Relaxed structures from a DFT study of these cases:
- bis(ethylbenzene)molybdenum adsorbed on bare Co(0001)
- the reaction Mo(PhEt)2 → Mo(PhEt)* + PhEt* (Mo(PhEt)2 = bis(ethylbenzene)molybdenum) on bare Co(0001)
- the reaction Mo(PhEt)2 → C16H19Mo* + H* (by C-H scission; Mo(PhEt)2 = bis(ethylbenzene)molybdenum) on bare Co(0001)

They can include metastable forms and reference structures, such as a clean host or a free molecule. Learned potentials proposed many of the starting structures, and made any amorphous part.

A slab (C16Co112H20Mo, net moment 200.8 μB), relaxed in r2SCAN+rVV10 with the first 56 atoms held:
149
Lattice="13.0347 0 0 -6.5174 11.2884 0 0 0 27.5" pbc="T T F"
Co 3.724 0.538 6
Co 10.242 0.538 6
Co -0.466 1.344 6
Co 6.052 1.344 6
Co 1.862 2.15 6
Co 8.38 2.15 6
Co 4.19 2.956 6
Co 10.707 2.956 6
Co 0 3.763 6
Co 6.517 3.763 6
Co 2.328 4.569 6
Co 8.845 4.569 6
Co -1.862 5.375 6
Co 4.655 5.375 6
Co 0.466 6.182 6
Co 6.983 6.182 6
Co -3.724 6.988 6
Co 2.793 6.988 6
Co -1.397 7.794 6
Co 5.121 7.794 6
Co 0.931 8.601 6
Co 7.448 8.601 6
Co -3.259 9.407 6
Co 3.259 9.407 6
Co -0.931 10.213 6
Co 5.586 10.213 6
Co -5.121 11.02 6
Co 1.397 11.02 6
Co 5.121 0.269 8.001
Co 11.638 0.269 8.001
Co 0.931 1.075 8.001
Co 7.448 1.075 8.001
Co 3.259 1.881 8.001
Co 9.776 1.881 8.001
Co -0.931 2.688 8.001
Co 5.586 2.688 8.001
Co 1.397 3.494 8.001
Co 7.914 3.494 8.001
Co 3.724 4.3 8.001
Co 10.242 4.3 8.001
Co -0.466 5.107 8.001
Co 6.052 5.107 8.001
Co 1.862 5.913 8.001
Co 8.38 5.913 8.001
Co -2.328 6.719 8.001
Co 4.19 6.719 8.001
Co 0 7.526 8.001
Co 6.517 7.526 8.001
Co -4.19 8.332 8.001
Co 2.328 8.332 8.001
Co -1.862 9.138 8.001
Co 4.655 9.138 8.001
Co 0.466 9.945 8.001
Co 6.983 9.945 8.001
Co -3.724 10.751 8.001
Co 2.793 10.751 8.001
Co 6.055 1.34 10.05
Co 10.705 2.957 10.045
Co 6.506 3.762 10.05
Co 5.118 7.794 10.048
Co 0.927 8.605 10.041
Co -0.931 10.214 10.037
Co 3.714 0.534 10.065
Co 10.238 0.511 10.053
Co -0.463 1.354 10.061
Co 1.856 2.148 10.066
Co 8.374 2.171 10.053
Co 4.178 2.957 10.053
Co -0.007 3.763 10.063
Co 2.327 4.569 10.058
Co 8.832 4.571 10.109
Co -1.869 5.399 10.073
Co 4.656 5.383 10.059
Co 0.471 6.179 10.05
Co 7.015 6.173 10.083
Co -3.728 6.967 10.139
Co 2.793 6.995 10.061
Co -1.416 7.778 10.077
Co 7.455 8.604 10.066
Co -3.271 9.403 10.069
Co 3.255 9.418 10.079
Co 5.595 10.207 10.052
Co -5.123 11.024 10.058
Co 1.417 11.026 10.092
Co 11.66 0.257 11.94
Co 6.488 7.52 11.947
Co -1.846 9.164 11.946
Co 5.103 0.269 11.963
Co 0.929 1.085 12.022
Co 7.408 1.103 11.984
Co 3.26 1.897 11.987
Co 9.771 1.856 11.953
Co -0.924 2.698 12.018
Co 5.559 2.699 11.964
Co 1.399 3.49 11.984
Co 3.719 4.312 11.988
Co 10.27 4.281 12.005
Co -0.452 5.103 11.972
Co 6.047 5.094 11.972
Co 1.874 5.911 11.976
Co 4.18 6.726 11.992
Co 0.024 7.527 11.952
Co -4.205 8.335 12.021
Co 2.338 8.357 11.981
Co 4.643 9.144 11.981
Co 0.475 9.939 11.962
Co 6.974 9.946 12.014
Co -3.725 10.76 12.021
Co 7.886 3.504 12.054
Co -2.291 6.719 12.135
Co 8.38 5.883 12.248
Co 2.791 10.799 12.175
H -5.13 11.028 13.043
C 9.372 0.816 13.776
C -3.839 7.205 13.899
H -4.264 8.24 13.911
H 7.158 0.942 13.972
Mo 9.466 3.118 14.109
H 11.531 0.778 14.195
C -2.429 7.112 14.249
H -1.854 8.032 14.295
C 8.128 1.236 14.4
C 8.287 6.194 14.374
H 0.009 5.222 14.534
H 7.244 6.471 14.491
H 0.329 7.709 14.477
C 10.556 1.11 14.554
C -1.934 5.981 14.9
C 8.778 5.12 15.182
C -0.491 5.856 15.288
C -2.843 4.981 15.365
C 0.278 7.16 15.425
C 8.082 1.934 15.616
H 1.31 6.961 15.718
C 10.539 1.817 15.772
H -0.434 2.335 15.786
H 8.097 4.727 15.928
H 7.128 2.253 16.019
H -2.486 4.437 16.23
H -0.434 5.281 16.218
H -0.175 7.818 16.17
C 9.288 2.252 16.279
C 11.827 2.048 16.506
H 5.901 11.25 16.577
H 9.259 2.843 17.189
H -1.323 2.881 17.206
C 12.266 0.795 17.266
H 0.17 0.973 17.794
H 11.512 0.494 17.996

A slab (C16Co112H20Mo, net moment 200.2 μB), relaxed in r2SCAN+rVV10 with the first 56 atoms held:
149
Lattice="13.0347 0 0 -6.5174 11.2884 0 0 0 27.5" pbc="T T F"
Co 3.724 0.538 6
Co 10.242 0.538 6
Co -0.466 1.344 6
Co 6.052 1.344 6
Co 1.862 2.15 6
Co 8.38 2.15 6
Co 4.19 2.956 6
Co 10.707 2.956 6
Co 0 3.763 6
Co 6.517 3.763 6
Co 2.328 4.569 6
Co 8.845 4.569 6
Co -1.862 5.375 6
Co 4.655 5.375 6
Co 0.466 6.182 6
Co 6.983 6.182 6
Co -3.724 6.988 6
Co 2.793 6.988 6
Co -1.397 7.794 6
Co 5.121 7.794 6
Co 0.931 8.601 6
Co 7.448 8.601 6
Co -3.259 9.407 6
Co 3.259 9.407 6
Co -0.931 10.213 6
Co 5.586 10.213 6
Co -5.121 11.02 6
Co 1.397 11.02 6
Co 5.121 0.269 8.001
Co 11.638 0.269 8.001
Co 0.931 1.075 8.001
Co 7.448 1.075 8.001
Co 3.259 1.881 8.001
Co 9.776 1.881 8.001
Co -0.931 2.688 8.001
Co 5.586 2.688 8.001
Co 1.397 3.494 8.001
Co 7.914 3.494 8.001
Co 3.724 4.3 8.001
Co 10.242 4.3 8.001
Co -0.466 5.107 8.001
Co 6.052 5.107 8.001
Co 1.862 5.913 8.001
Co 8.38 5.913 8.001
Co -2.328 6.719 8.001
Co 4.19 6.719 8.001
Co 0 7.526 8.001
Co 6.517 7.526 8.001
Co -4.19 8.332 8.001
Co 2.328 8.332 8.001
Co -1.862 9.138 8.001
Co 4.655 9.138 8.001
Co 0.466 9.945 8.001
Co 6.983 9.945 8.001
Co -3.724 10.751 8.001
Co 2.793 10.751 8.001
Co 5.115 7.789 10.045
Co 0.928 8.599 10.049
Co 7.449 8.598 10.038
Co 3.255 9.4 10.045
Co -5.123 11.02 10.045
Co 1.389 11.023 10.045
Co 3.725 0.538 10.054
Co 10.239 0.541 10.053
Co -0.471 1.344 10.063
Co 6.049 1.341 10.059
Co 1.86 2.152 10.051
Co 8.381 2.16 10.065
Co 4.196 2.956 10.061
Co 10.705 2.96 10.091
Co -0.013 3.762 10.066
Co 6.52 3.754 10.072
Co 2.332 4.562 10.058
Co 8.831 4.576 10.096
Co -1.864 5.39 10.08
Co 4.663 5.374 10.057
Co 0.472 6.172 10.059
Co 7.012 6.173 10.083
Co -3.713 6.96 10.128
Co 2.794 6.982 10.062
Co -1.406 7.78 10.093
Co -3.258 9.398 10.061
Co -0.938 10.204 10.061
Co 5.574 10.222 10.054
Co 6.468 7.524 11.941
Co 6.958 9.961 11.948
Co 2.772 10.732 11.936
Co 5.115 0.268 11.984
Co 11.622 0.297 11.991
Co 0.948 1.078 11.962
Co 7.434 1.067 11.976
Co 3.267 1.887 11.977
Co 9.74 1.866 12.038
Co 5.592 2.684 11.993
Co 1.403 3.49 11.976
Co 7.929 3.49 12.031
Co 3.733 4.295 11.987
Co 10.244 4.309 12.008
Co -0.473 5.091 11.997
Co 6.055 5.099 11.977
Co 1.879 5.898 11.977
Co 4.188 6.708 11.99
Co 0.048 7.519 11.961
Co 2.337 8.328 11.979
Co -4.25 8.365 11.98
Co -1.858 9.147 12.004
Co 4.643 9.143 11.972
Co 0.467 9.945 11.976
Co -3.729 10.769 11.961
Co -0.913 2.683 12.066
Co 8.381 5.909 12.188
Co -2.265 6.748 12.157
C -3.904 7.367 13.828
H -4.541 8.291 13.838
H 5.146 11.285 14.032
H 0.917 1.372 14.113
C -2.491 7.596 14.056
H -2.149 8.636 14.142
Mo 10.604 3.047 14.164
H 9.198 0.272 14.319
C 8.498 6.174 14.318
H 0.153 7.586 14.32
H 7.428 6.186 14.498
C 11.274 0.833 14.63
H 0.64 5.053 14.609
C -1.705 6.59 14.651
C 9.876 0.957 14.818
C 9.289 5.253 15.059
C -0.309 6.946 15.089
C 0.636 1.485 15.173
C -2.364 5.448 15.202
C -0.84 1.698 15.279
C 0.626 5.793 15.416
H 1.162 2.379 15.52
H 1.646 6.161 15.544
H -5.907 10.637 15.537
C 9.365 1.911 15.731
H 8.761 4.559 15.696
H 2.179 0.114 15.805
C 1.102 0.243 15.929
H 8.297 1.997 15.884
H -1.829 4.949 15.993
H -0.406 7.597 15.97
C -1.372 2.623 16.208
H 0.341 5.285 16.34
C 10.279 2.695 16.463
H -0.686 3.269 16.741
H 0.879 0.315 16.995
H 9.91 3.438 17.161
